Computed values

crystal	symmetry	method	density [g/cm³]
ScTi2	Cmcm	r²SCAN	3.94